{"compound": "Cd3Mo on amorphous ZrO2", "method": "DFT-r2SCAN", "remark": "a learned potential made the glass", "work function of the parted electrode [eV]": 3.884, "unrelaxed work of separation [J/m²]": 0.728}
{"compound": "Ni3Ru on amorphous HfO2", "method": "DFT-r2SCAN", "remark": "a learned potential made the glass", "work function of the parted electrode [eV]": 4.352, "unrelaxed work of separation [J/m²]": 2.010}
{"compound": "BeHf on amorphous HfO2", "method": "DFT-r2SCAN", "remark": "a learned potential made the glass", "work function of the parted electrode [eV]": 3.734, "unrelaxed work of separation [J/m²]": 3.830}
{"compound": "crystalline Ti3Ag on amorphous HfSiO4, with 7 interfacial O atoms per nm²", "method": "DFT-r2SCAN", "remark": "a learned potential made the glass", "work function of the parted electrode [eV]": 3.671, "unrelaxed work of separation [J/m²]": 1.816}
{"compound": "crystalline Mo3Pt on amorphous HfO2 with 7 O/nm² between them", "method": "DFT-r2SCAN", "remark": "a learned potential made the glass", "work function of the parted electrode [eV]": 5.471, "unrelaxed work of separation [J/m²]": 2.386}
{"compound": "crystalline Ru3Tl on amorphous HfO2", "method": "DFT-r2SCAN", "remark": "a learned potential made the glass", "work function of the parted electrode [eV]": 4.405, "unrelaxed work of separation [J/m²]": 1.050}
{"compound": "crystalline W3Rh on amorphous HfO2, with 2 interfacial O atoms per nm²", "method": "DFT-r2SCAN", "remark": "a learned potential made the glass", "work function of the parted electrode [eV]": 5.090, "unrelaxed work of separation [J/m²]": 2.767}
{"compound": "Ru3Os on amorphous HfO2", "method": "DFT-r2SCAN", "remark": "a learned potential made the glass", "work function of the parted electrode [eV]": 4.594, "unrelaxed work of separation [J/m²]": 2.021}